When ScGd<sub>3</sub>O<sub>6</sub> (P2<sub>1</sub>/c) is calculated with r2SCAN meta-GGA, the bulk modulus is 157 GPa.
When PtLaSi<sub>2</sub> (Cmcm) is calculated with r2SCAN meta-GGA, the bulk modulus is 125 GPa.